DFT results

With r²SCAN+rVV10, we obtain for an inhibitor layer of octylphosphonic acid (bound by OctPO3H2 → PC8H18O3* + ½ H2) on bare Ru(0001) slab (1.57 nm² surface unit cell) (remark: this method missed its lab check on layers' densities and losses) a reaction energy per added molecule (from 0 to 0.6 per nm²) of -2.76 eV. Calculations on an inhibitor layer of (tert-butyl)(dimethylamino)dimethylsilane (bound by SiMe2(tBu)(NMe2) → SiC8H20N* + ½ H2) on bare W(110) slab (1.48 nm² surface unit cell) with rev-vdW-DF2//r²SCAN+rVV10 (remark: r2SCAN+rVV10 missed its lab check on layers' densities and losses; its electronic state is in doubt) yield a reaction energy per added molecule (from 0 to 0.7 per nm²) of -1.33 eV. Calculations on an inhibitor layer of 1-octanethiol (bound by OctSH + OH* → C8H17S* + H2O) on amorphous HfO2 with 6.7 OH/nm² (1.19 nm² surface unit cell) with HSE06-D3(BJ)//r²SCAN+rVV10 (remark: r2SCAN+rVV10 missed its lab check on layers' densities and losses; one patch of a glass that a learned potential made) yield a reaction energy per added molecule (from 0 to 0.8 per nm²) of -0.98 eV. With optB88-vdW//r²SCAN+rVV10, we obtain for an inhibitor layer of 3-hexyne (bound by hexyne + H* → C6H11*) on TiN(111) capped by 1 ML O in the next-layer N positions, with one in three O bearing H (1.62 nm² surface unit cell) (remark: r2SCAN+rVV10 missed its lab check on layers' densities and losses) a reaction energy per added molecule (from 0 to 0.6 per nm²) of -1.47 eV. Calculations on an inhibitor layer of pyridine (bound by pyridine → C5H4N* + ½ H2) on clean distorted cubic-phase TaN(100) (1.54 nm² surface unit cell) with rev-vdW-DF2//r²SCAN+rVV10 (remark: r2SCAN+rVV10 missed its lab check on layers' densities and losses; its electronic state is in doubt; r2SCAN+rVV10's magnetism here may be an artefact) yield a reaction energy per added molecule (from 0 to 0.6 per nm²) of -1.81 eV. Calculations on an inhibitor layer of (dimethylamino)dimethyl(3,3,3-trifluoropropyl)silane (bound by SiMe2(C2H4CF3)(NMe2) → SiC7H15NF3* + ½ H2) on bare Mo(110) slab (1.54 nm² surface unit cell) with rev-vdW-DF2//r²SCAN+rVV10 (remark: r2SCAN+rVV10 missed its lab check on layers' densities and losses) yield a reaction energy per added molecule (from 0 to 0.7 per nm²) of -1.51 eV. Calculations on an inhibitor layer of (dimethylamino)trimethylsilane (bound by SiMe3(NMe2) + H* → SiC3H9* + C2H7N) on Si0.5Ge0.5(100) carrying OH on the Si and H on the Ge of each dimer, alternately on either side of the row (1.22 nm² surface unit cell) with optB88-vdW//r²SCAN+rVV10 (remark: r2SCAN+rVV10 missed its lab check on layers' densities and losses) yield a reaction energy per added molecule (from 0 to 0.8 per nm²) of -1.10 eV. Calculations on an inhibitor layer of diethyl disulfide (bound by Et2S2 → 2 C2H5S*) on bare Cu(111) slab (1.48 nm² surface unit cell) with RPBE//r²SCAN+rVV10 (remark: r2SCAN+rVV10 missed its lab check on layers' densities and losses) yield a reaction energy per added molecule (from 0 to 0.7 per nm²) of -0.79 eV.